When gold on a lattice site in cubic diamond (carbon) (charge -1, spin 1, about C3v symmetry, nucleus: C with 4 C at 1.47 to 1.56 Å, 2.66 Å from the atom with the most spin, mean of 3 alike) is calculated with PBEsol on HSE06 geometries, the ¹³C isotropic hyperfine parameter a_iso is -5.01 MHz, the dipolar part of the ¹³C hyperfine interaction, (A∥ − A_iso)/2 is 0.39 MHz and the Voronoi spin population of the atom is 0.000 electrons.
We ran HSE on a molybdenum-on-silicon substitution in zincblende carborundum (3C polytype, charge +1, spin 1/2, about D2d symmetry, nucleus: C with 4 Si at 1.87 to 1.89 Å, 4.77 Å from the atom with the most spin, mean of 8 alike) and found that its ¹³C isotropic hyperfine parameter a_iso is 2.70 MHz, its dipolar part of the ¹³C hyperfine interaction, (A∥ − A_iso)/2 is 0.38 MHz, its Voronoi spin population of the atom is 0.003 electrons and its p-orbital spin population in the atom's PAW sphere is 0.001 electrons.